First-principles data

Formula	Symmetry	Case	Method	Remark	Result
Zr₄TaN₄(001) slab	I4/m, no. 87	4.6 Å thin film	r²SCAN+SOC	-	surface energy 1.7 J/m²
Na₂TiO₃	C2/c, no. 15	-	HSE06	-	calculated smallest direct gap 5.558 eV
Ti₅Ru(10-10) slab	P6₃/mmc, no. 194	4.7 Å thin film	PBEsol+DMFT	-	largest lasting moment of a d shell in the paramagnet 0.312 μB; largest instantaneous moment of a d shell 1.668 μB; mass enhancement of the quasiparticles 1.217
CsZnAs	P-6m2	(11-20) surface, 6.3 Å film	vdW-DF3-opt1	-	calculated band gap 0.9 eV
Cu₂HgGeSe₂Te₂(110) slab	Fmm2, no. 42	6.0 Å thin film	PBEsol	-	electron affinity 4.6 eV
V₁₁W₂	R-3m, no. 166	-	r2SCAN	-	density of states within about 0.4 eV of the Fermi level 0.870 states/eV per atom
Mg₂Au₃Cu(010) slab	Cmmm, no. 65	13.4 Å thin film	WC	-	density of states within about 0.2 eV of the Fermi level 0.300 states/eV per atom
InB₃P₂As₂	Amm2, no. 38	neutral P antisite on the As site, 72 atoms per supercell, pure elements as reference	SevenNet-l3i5 (machine-learned potential)	-	formation energy -0.6 eV
ScFeGe	P4/nmm, no. 129	Cr-on-Fe substitution, substitution level 1/8	PBEsol+DMFT	-	largest lasting moment of a d shell in the paramagnet 1.940 μB; largest instantaneous moment of a d shell 2.704 μB
Rb₂LiCoCl₆	P-3m1, no. 164	-	r²SCAN+rVV10	-	calculated smallest direct gap 1.900 eV
AsTe₂(0001) slab	P-3m1, no. 164	10.9 Å thin film	PBEsol	-	mean distance to the nearest neighbour 2.889 Å; distance between the film's outermost nuclei 8.781 Å; shortest distance between two atoms 2.877 Å
BaCaAu₂(110) slab	P4/mmm, no. 123	10.6 Å thin film	SOGGA	doubtful	density of states within about 0.2 eV of the Fermi level 0.666 states/eV per atom
Sn₄SbP₂(11-20) slab	R-3m, no. 166	10.2 Å thin film	HSE06	-	density of states within about 0.2 eV of the Fermi level 0.260 states/eV per atom
Ga6PAs4Sb	Pmm2	Te substituting for As (site 3 of 4), 1 in 8	MS0	-	calculated widest gap near the Fermi level 0.277 eV; calculated gap between filled and empty levels 0.000 eV
Ti₂V₂C₃N(11-20) slab	R-3m, no. 166	5.9 Å thin film	r2SCAN	-	mean distance to the nearest neighbour 1.982 Å; distance between the film's outermost nuclei 4.514 Å; shortest distance between two atoms 1.910 Å
Na₄HF₃	Pm-3m, no. 221	Ca-on-Na substitution (next to 4 F and 2 H), substitution level 1/16	r²SCAN+D3(BJ)-ATM	-	calculated widest gap near the Fermi level 5.767 eV; calculated gap between filled and empty levels 0.000 eV
CaNiSi₃	I4mm, no. 107	neutral vacancy on the Ca sublattice, supercell of 25 atoms	LDA	-	density of states within about 0.4 eV of the Fermi level 0.324 states/eV per atom
BaRuPtO₆	P312, no. 149	neutral vacancy on the O sublattice, supercell of 27 atoms	HISS	-	net spin moment of the cell 6 μB; largest spin moment on one atom 1.856 μB
MgB(11-20) slab	R-3m, no. 166	7.8 Å thin film	HISS	-	density of states within about 0.2 eV of the Fermi level 0.233 states/eV per atom
CrFe₂Pt₉	P4/mmm, no. 123	-	r2SCAN	not the ground state	lattice constant a 3.891 Å; lattice constant c 11.69 Å
NiC4N2H8O4	C2/m	sheet, 1 layer	vdW-DF2	-	electron affinity 3.6 eV
rock-salt CrN	Fm-3m	F substituting for N, 1 in 16	PBEsol	not the ground state	lattice constant a 4.079 Å; mean distance from the doped site to its 6 nearest neighbours 2.283 Å; change in volume per atom 2.283 %
Ti₃Se₄(110) slab	C2/m, no. 12	13.3 Å thin film	HISS	-	density of states within about 0.2 eV of the Fermi level 0.358 states/eV per atom
Zr₄GeC₂As(11-20) slab	P-6m2, no. 187	8.4 Å thin film	HSE06	doubtful: it includes the strain energy of another functional's geometry	surface energy 2.0 J/m²
Fe₄PtNi(110) slab	Pmmm, no. 47	4.2 Å thin film	HSE06	doubtful	spin polarisation near the Fermi level -19.01 %
Ca₂ZrSnP₄	P2/m, no. 10	-	PBEsol	-	density of states within about 0.4 eV of the Fermi level 0.299 states/eV per atom
Ti₂Ir₂CoCuAl₂	P-4m2, no. 115	neutral Co antisite on the Ir site (site 1 of 2), supercell of 32 atoms	PBEsol	-	density of states within about 0.4 eV of the Fermi level 0.578 states/eV per atom; spin polarisation near the Fermi level 16.25 %; net spin moment of the cell 5.047 μB; largest spin moment on one atom 1.006 μB
Pu(001) slab	Fddd, no. 70	10.5 Å thin film	r²SCAN+SOC	-	work function 3.6 eV
Sc2Ru12P7	P-6	neutral Sc vacancy (15-fold site), 42-atom cell, from the pure elements	HSE06	doubtful: it includes the strain energy of another functional's geometry	formation energy 5.6 eV
SrNiAl2	R3m	(11-20) surface, 8.4 Å film	HSE06	doubtful: it includes the strain energy of another functional's geometry	surface energy 1.0 J/m²
YCu₂Zn	Pnma, no. 62	-	PBEsol	-	lowest optical phonon at the zone centre (negative if imaginary) 37.70 cm⁻¹
Zr₃C₂O	C2/m, no. 12	-	SevenNet-0 (machine-learned potential)	-	volume 13 Å³ per atom